Simulation summary

LDA run on In5Sb2PS3 in No. 25 (remark: doubtful: it includes the strain energy of another functional's geometry) finished: ΔE_mix vs. Pmm2 In5Sb3S3 and Pmm2 In5P3S3 = 16.92 meV/atom